Computed values

| Compound | Symmetry | Case | Functional | Mean IS (vs. CaSnO3 or SnO2) [mm/s] |
|---|---|---|---|---|
| monoclinic BaSn2Bi | No. 8 | Mössbauer hyperfine parameters of 119Sn | r2SCAN+rVV10 | 2.52 |
| tetragonal La2Pt3CuSn4 | No. 115 | Mössbauer hyperfine parameters of 119Sn | DFT (r2SCAN) | 1.61 |
| Ba2CaIn3Sn4 | P-4m2 | 119Sn Mössbauer spectrum | DFT (r2SCAN) | 2.35 |
| tetragonal AuSn5As4 | No. 139 | Mössbauer hyperfine parameters of 119Sn | DFT (r2SCAN) | 2.52 |
| AuSn2 | Pbca | 119Sn Mössbauer spectrum | DFT (r2SCAN) | 2.35 |
| Sr4AgSn8 | Pmm2 | 119Sn Mössbauer spectrum | DFT (r2SCAN) | 2.22 |
| orthorhombic YMgSn3 | No. 57 | Mössbauer hyperfine parameters of 119Sn | DFT (r2SCAN) | 2.25 |
| triclinic Ag4Hg3Sn2Se9 | No. 1 | Mössbauer hyperfine parameters of 119Sn | r2SCAN+rVV10 | 1.72 |
| tetragonal Sn3AsSe2 | No. 139 | Mössbauer hyperfine parameters of 119Sn | r2SCAN+rVV10 | 3.25 |
| SrAlSn2 | P21/m | 119Sn Mössbauer spectrum | DFT (r2SCAN) | 2.14 |
| Sn3BiAs4 | Cmmm | 119Sn Mössbauer spectrum | r2SCAN+rVV10 | 2.52 |
| tetragonal TiRu4Sn3 | No. 139 | Mössbauer hyperfine parameters of 119Sn | DFT (r2SCAN) | 1.24 |